Simulation summary

Compound & Space group & System & Functional & Remark & Result & expt. \\
\hline
orthorhombic LuSBr & Pmmn & - & rVV10 & - & density 5.682 g/cm³; mean distance to the nearest neighbour 2.713 Å; lattice constant a 3.976 Å; lattice constant b 5.309 Å; lattice constant c 7.944 Å; mean distance from the Lu site to its 6 nearest neighbours 2.722 Å & density 5.67 g/cm³ (FeOCl type, X-ray density) \\
WAs2 & P63/mmc & - & PBEsol & - & lowest optical phonon at the zone centre (negative if imaginary) 47.08 cm⁻¹ & - \\
NbAu3 & R-3m & - & HSE06 & doubtful: it relaxed to a cell whose proportions differ from the given one's by over 8% & volume 17.9 Å³ per atom & - \\
TaVRu2 & P4/mmm & on the lattice of ZrVRu2 & HSE06 & - & lowest optical phonon at the zone centre (negative if imaginary) 121.3 cm⁻¹ & - \\
monoclinic Nb$_{2}$PdS$_{4}$TeSe & Cm & - & MGGAC & - & density of states within about 0.4 eV of the Fermi level 0.147 states/eV per atom & - \\
K2CdBr2Cl2 & C2/m & -0.75% biaxial strain in the (001) plane & PBEsol & - & volume 29.6 Å³ per atom & - \\
tetragonal Pd$_{2}$CoAuAs$_{2}$ & P$\bar{4}$m2 & - & HSE06 & - & theoretical band gap 0.00 eV & - \\
rhombohedral AlGa$_{5}$P$_{2}$As$_{4}$ & R3 & +3.6% strain applied along the [1$\bar{1}$00] axis & LDA & - & volume 21.9 Å³ per atom & - \\
hexagonal MoAs & P$\bar{6}$m2 & -1% strain applied along the [0001] axis & rMS-RPBEl & - & volume 15.9 Å³ per atom & - \\
cubic RhMo$_{3}$ & Pm$\bar{3}$n & - & SevenNet-0 (machine-learned potential) & - & formation energy -0.16 eV per atom & - \\
cubic OsNbP & F$\bar{4}$3m & - & RPA@r2SCAN & - & formation energy -0.36 eV per atom & - \\
CsK2I3 & P-3m1 & - & N12 & without LO-TO splitting & highest zone-center phonon 117 cm⁻¹ & - \\
trigonal SnTiHfBa$_{3}$O$_{9}$ & P3m1 & - & vdW-DF-cx & - & volume 13.9 Å³ per atom & - \\
Li4PbSb2 & R-3m & - & PET-MAD-S 1.6 (machine-learned potential) & - & shear modulus (Hill average) 20.86 GPa; Young's modulus (Hill average) 51.60 GPa; elastic constant C11 65.49 GPa; elastic constant C12 12.38 GPa; elastic constant C13 21.59 GPa; elastic constant C33 52.32 GPa & - \\
trigonal AgScS$_{2}$ & P$\bar{3}$m1 & - & PBEsol & - & bulk modulus 85 GPa & - \\
Y3As2Bi & P-3m1 & -1.6% biaxial strain in the (0001) plane & PBEsol & - & density of states within about 0.2 eV of the Fermi level 0.268 states/eV per atom; energy relative to the unstrained cell 4.614 meV/atom; mean in-plane stress, positive in tension -1.788 GPa & - \\